Computed values

| Formula | System | Theory | Remark | Result |
|---|---|---|---|---|
| free pair of neutral manganese and tellurium atoms | lowest state found, referenced to the free atoms | scalar-relativistic LDA | not checked against measurements | pair potential V(r) at r = 0.3 Å 8190.6 eV; pair potential V(r) at r = 0.35 Å 5530.2 eV; pair potential V(r) at r = 0.4 Å 3875.6 eV; pair potential V(r) at r = 0.45 Å 2801.2 eV; pair potential V(r) at r = 0.5 Å 2034.6 eV; pair potential V(r) at r = 0.6 Å 1090.2 eV |
| free pair of neutral scandium and lead atoms | lowest state found, referenced to the free atoms | scalar-relativistic LDA | not checked against measurements | pair potential V(r) at r = 0.3 Å 9704.3 eV; pair potential V(r) at r = 0.35 Å 6512.8 eV; pair potential V(r) at r = 0.4 Å 4478.2 eV; pair potential V(r) at r = 0.45 Å 3168.9 eV; pair potential V(r) at r = 0.5 Å 2310.5 eV; pair potential V(r) at r = 0.6 Å 1301.5 eV |
| free pair of neutral argon and platinum atoms | lowest state found, referenced to the free atoms | scalar-relativistic MP2 | not checked against measurements; lacks spin-orbit coupling, which matters here | pair potential V(r) at r = 1 Å 140.6 eV; pair potential V(r) at r = 1.1 Å 88.20 eV; pair potential V(r) at r = 1.2 Å 55.92 eV; pair potential V(r) at r = 1.3 Å 35.41 eV; pair potential V(r) at r = 1.4 Å 22.13 eV; pair potential V(r) at r = 1.5 Å 13.52 eV |
| an isolated pair of neutral Cu and Kr atoms | lowest electronic state found, relative to the separate atoms | scalar-relativistic Hartree-Fock | not checked against measurements | pair potential V(r) at r = 2 Å 2.331 eV; pair potential V(r) at r = 2.2 Å 1.401 eV; pair potential V(r) at r = 2.4 Å 0.950 eV; pair potential V(r) at r = 2.6 Å 0.707 eV |
| an isolated pair of neutral Li and Ru atoms | lowest electronic state found, relative to the separate atoms | scalar-relativistic MP2 | not checked against measurements | pair potential V(r) at r = 0.8 Å 60.80 eV; pair potential V(r) at r = 0.9 Å 36.93 eV; pair potential V(r) at r = 1 Å 22.25 eV; pair potential V(r) at r = 1.1 Å 13.39 eV; pair potential V(r) at r = 1.2 Å 8.317 eV; pair potential V(r) at r = 1.3 Å 5.372 eV |
| free pair of neutral rhodium and bismuth atoms | lowest state found, referenced to the free atoms | scalar-relativistic Hartree-Fock | not checked against measurements | pair potential V(r) at r = 0.9 Å 506.8 eV; pair potential V(r) at r = 1 Å 324.9 eV; pair potential V(r) at r = 1.1 Å 212.5 eV |
| free pair of neutral neon and osmium atoms | lowest state found, referenced to the free atoms | scalar-relativistic Hartree-Fock | not checked against measurements | pair potential V(r) at r = 0.25 Å 7267.9 eV; pair potential V(r) at r = 0.3 Å 4653.4 eV; pair potential V(r) at r = 0.35 Å 3098.4 eV; pair potential V(r) at r = 0.4 Å 2149.8 eV; pair potential V(r) at r = 0.45 Å 1537.4 eV; pair potential V(r) at r = 0.5 Å 1118.6 eV |
| free pair of neutral strontium and niobium atoms | lowest state found, referenced to the free atoms | scalar-relativistic ωB97M-V | not checked against measurements | pair potential V(r) at r = 2.2 Å 1.159 eV; pair potential V(r) at r = 2.4 Å 0.193 eV; pair potential V(r) at r = 2.6 Å -0.276 eV |
| free pair of neutral zirconium and gold atoms | lowest state found, referenced to the free atoms | scalar-relativistic LDA | not checked against measurements | pair potential V(r) at r = 0.35 Å 10601.4 eV; pair potential V(r) at r = 0.4 Å 7292.4 eV; pair potential V(r) at r = 0.45 Å 5100.2 eV; pair potential V(r) at r = 0.5 Å 3617.8 eV; pair potential V(r) at r = 0.6 Å 1958.9 eV; pair potential V(r) at r = 0.7 Å 1138.1 eV |
| free pair of neutral phosphorus and manganese atoms | lowest state found, referenced to the free atoms | scalar-relativistic MP2 | not checked against measurements | pair potential V(r) at r = 1.1 Å 34.62 eV; pair potential V(r) at r = 1.2 Å 24.24 eV; pair potential V(r) at r = 1.3 Å 15.26 eV; pair potential V(r) at r = 1.4 Å 8.996 eV; pair potential V(r) at r = 1.5 Å 5.962 eV; pair potential V(r) at r = 1.6 Å 3.269 eV |
| free pair of neutral boron and yttrium atoms | lowest state found, referenced to the free atoms | scalar-relativistic r²SCAN | not checked against measurements | pair potential V(r) at r = 1.5 Å 2.385 eV; pair potential V(r) at r = 1.6 Å 0.801 eV; pair potential V(r) at r = 1.8 Å -0.976 eV; pair potential V(r) at r = 2 Å -2.363 eV |
| free pair of neutral helium and zirconium atoms | lowest state found, referenced to the free atoms | scalar-relativistic PBE0 | not checked against measurements | pair potential V(r) at r = 0.7 Å 75.26 eV; pair potential V(r) at r = 0.8 Å 47.96 eV; pair potential V(r) at r = 0.9 Å 31.37 eV; pair potential V(r) at r = 1 Å 20.68 eV; pair potential V(r) at r = 1.1 Å 13.57 eV; pair potential V(r) at r = 1.2 Å 8.807 eV |
| free pair of neutral copper and platinum atoms | lowest state found, referenced to the free atoms | scalar-relativistic MP2 | not checked against measurements; lacks spin-orbit coupling, which matters here | pair potential V(r) at r = 1 Å 163.2 eV; pair potential V(r) at r = 1.1 Å 100.6 eV; pair potential V(r) at r = 1.2 Å 62.30 eV; pair potential V(r) at r = 1.5 Å 13.01 eV; pair potential V(r) at r = 1.6 Å 6.808 eV; pair potential V(r) at r = 1.8 Å 0.504 eV |
| free pair of neutral aluminum and xenon atoms | lowest state found, referenced to the free atoms | scalar-relativistic MP2 | not checked against measurements | pair potential V(r) at r = 2 Å 4.824 eV; pair potential V(r) at r = 2.2 Å 2.545 eV; pair potential V(r) at r = 2.4 Å 1.355 eV; pair potential V(r) at r = 2.6 Å 0.713 eV; pair potential V(r) at r = 2.8 Å 0.358 eV; pair potential V(r) at r = 3 Å 0.160 eV |
| free pair of neutral carbon and rhenium atoms | lowest state found, referenced to the free atoms | scalar-relativistic LDA | not checked against measurements; lacks spin-orbit coupling, which matters here | pair potential V(r) at r = 0.8 Å 120.8 eV; pair potential V(r) at r = 0.9 Å 67.72 eV; pair potential V(r) at r = 1 Å 36.29 eV; pair potential V(r) at r = 1.1 Å 17.43 eV; pair potential V(r) at r = 1.2 Å 6.121 eV; pair potential V(r) at r = 1.3 Å -0.638 eV |
| free pair of neutral argon and gold atoms | lowest state found, referenced to the free atoms | scalar-relativistic ωB97M-V | not checked against measurements | pair potential V(r) at r = 0.3 Å 8229.2 eV; pair potential V(r) at r = 0.35 Å 5538.3 eV; pair potential V(r) at r = 0.4 Å 3838.0 eV; pair potential V(r) at r = 0.45 Å 2717.8 eV; pair potential V(r) at r = 0.5 Å 1971.6 eV; pair potential V(r) at r = 0.6 Å 1109.5 eV |